Calculated properties

Compound	Case	Functional	Result
antipolar orthorhombic (Pbca) Hf0.5Zr0.5O2 with Se on 3.12% of the anion sites	stress-free, one quasi-random Hf16Zr16O62Se2 cell	r²SCAN+rVV10	average AIM (Bader) charge of Hf 2.71 e; average AIM (Bader) charge of Zr 2.67 e; average AIM (Bader) charge of O -1.35 e; average AIM (Bader) charge of Se -1.03 e
Ti-alloyed polar Pca2₁ HfO₂ with Ti on 6.25% of cation sites	(111) epitaxial film, -2% biaxial strain, alloy modeled by one Hf₃₀Ti₂O₆₄ SQS	r²SCAN+rVV10	average AIM (Bader) charge of Hf 2.73 e